DFT results

wurtzite AlN (space group No. 186), scandium–calcium complex (Sc_Al–Ca_Al), charge +1, spin 1, about Cs symmetry, nucleus: Al with 4 N at 1.85 to 1.91 Å, 1.91 Å from the atom with the most spin, mean of 2 alike by DD-PBE0 on HSE06 geometries → ²⁷Al nuclear quadrupole coupling constant (NQCC) 6.51 MHz, site spin magnetisation (Voronoi-cell integration) -0.005 electrons
the reaction Ti(N(CH3)2)2Cl2* → Ti(N(CH3)2)Cl2* + N(CH3)2* on Al-terminated γ-TiAl(110) precovered with 3.7 N(CH3)2 per nm², 1.37 nm² cell by harmonic transition-state theory on optB88-vdW//rev-vdW-DF2 (remark: the same calculation in rev-vdW-DF2 missed its lab check on clean surfaces' barriers; the layer rearranges into a higher form than its reference, and a lower one may exist; may be too fast, as any rise to the separated fragments isn't counted) → log10 of the forward rate constant in s⁻¹ at 200 °C -20.6, log10 of the forward rate constant in s⁻¹ at 300 °C -15.7, log10 of the forward rate constant in s⁻¹ at 400 °C -12.3, log₁₀ of the reaction probability per gas-surface collision at 300 °C, without blocking by the layer -26.6
monoclinic HfO2, fluorine–barium complex (F_O–Ba_Hf), charge -1, on the O site with 3 Hf at 2.04 to 2.14 Å, atom: Ba with 6 O at 2.36 to 2.60 Å and 1 F at 2.42 Å, part of the defect by r2SCAN ΔSCF (remark: such values missed their lab check, which had only other elements) → Ba 3d binding energy minus that of barium substituting for hafnium in charge state -2 0.51 eV, initial-state term of ΔE_B(Ba 3d) (reference: Ba on the Hf site, defect charge -2) 0.46 eV, final-state relaxation contribution to the Ba 3d BE shift (reference: Ba on the Hf sublattice at charge -2) 0.05 eV
amorphous In-Ga-Zn-O (In:Ga:Zn = 4:1:1), O atom (of a hydroxyl; neighbours Ga at 2.05 Å (which has 6 O), In at 2.26 Å (5 O), In at 2.34 Å (6 O); H at 0.991 Å; 0.99 Å from the defect) at interstitial H (charge +1; as a hydroxyl; nearest metals Ga at 2.7 Å, In at 2.7 Å, In at 2.8 Å, In at 2.9 Å and In at 3.0 Å) by LAK ΔSCF on r2SCAN geometries (remark: a learned potential made the glass; includes a lasting rearrangement of the glass; without the cell's charged background, about 0.2 eV higher per unit of positive charge) → ΔE_B(O 1s) with respect to the pristine-film O average 1.83 eV
2H-MoS2 (space group P63/mmc), C on S's site next to W on Mo's site, 2H polytype, at the measured lattice, charge -1, Cs symmetry, local vibrational mode: the 3rd highest of 3 by r2SCAN meta-GGA → mode frequency (harmonic) 587 cm^-1, harmonic LVM frequency (defect carbon as ¹³C instead of ¹²C) 565 cm^-1
BN (space group F-43m), C on N's site next to a vacancy of N, charge -1, spin 1/2, about Cs symmetry, nucleus: B with 4 N at 1.54 to 1.57 Å, 5.16 Å from the atom with the most spin, mean of 2 alike by DD-PBE0 on HSE06 geometries → a_iso(¹¹B) 8.23 MHz, b(¹¹B) (A∥ = a + 2b) 1.07 MHz, ¹¹B nuclear quadrupole coupling eQV_zz/h -0.31 MHz, site spin magnetisation (Voronoi-cell integration) 0.009 electrons
(110) ZnF2, reaction Zn* + 2 F* + 2 THF(g) → Zn vacancy + ZnF2(THF)2(g) at a top Zn atom (originally bonded to 5 F), A = 1.65 nm² per surface cell by ωB97M-V//r2SCAN+rVV10 (remark: not checked against measurements) → overall reaction energy, normalized per atom removed 2.19 eV
Nb_Co in CoSi(100) (Co/Si-terminated, site depth 0.1 Å) by rev-vdW-DF2 (remark: this method missed its lab check on pure metals; the clean slab may be magnetic) → Nb_Co defect formation energy (μ_Nb from solid Nb, μ_Co from ferromagnetic bulk Co) 1.07 eV
a-GeO2, reaction Ge-O + CH3OH → Ge-OCH3 + H-O of one molecule with one Ge-O bond, scission of one 1.77 Å bond chosen for its low-energy product, with 4 O around the attacked germanium and 2 Ge subtending 111° at the leaving oxygen by rev-vdW-DF2 on r2SCAN+rVV10 geometries (remark: not checked against measurements; a learned potential made the glass; other bonds change too) → E(pre-reaction complex) − E(empty glass) − E(free molecule) -0.89 eV
Ge interstitial in a-SiBCN with 8% H, charge state 0, averaged over the lowest-energy site in each cell by r2SCAN meta-GGA (remark: the glass is a bond-switching model; the guest binds to a flaw of the glass in some cells) → Bader charge on the Ge atom 0.87 e, total magnetisation 0.0 μ_B
cubic Y2O3 (space group Ia-3), Zn on Y's site, charge +2, spin 3/2, on the Y site with 6 O at a mean 2.28 Å, about C3 symmetry by HSE06 hybrid DFT (remark: a lower, rearranged state exists; the ground state is unsure) → spin population summed over all O atoms 3.07 electrons, spin population summed over all Y atoms -0.06 electrons, spin population summed over all Zn atoms -0.01 electrons
tetragonal Nb4N3 (space group No. 139), interstitial nickel (Ni_i) diffusion by RPBE on r2SCAN geometries (remark: not checked against measurements; a lower path may be missing) → migration energy in the (001) plane 3.38 eV, upper bound on the migration barrier for three-dimensional diffusion 4.15 eV, solution energy at the highest saddle point, relative to bulk Ni 5.40 eV